First-principles data

diamond cubic Si [Fd-3m], interstitial H, charge 0, spin 1/2, about D3d symmetry, nucleus: Si with 4 Si at 2.35 to 2.36 Å, 4.15 Å from the atom with the most spin, mean of 6 alike by r2SCAN on HSE06 geometries (remark: this charge is never the stable one; probably depends on the cell's size) → atomic spin population (Voronoi partitioning) 0.003 electrons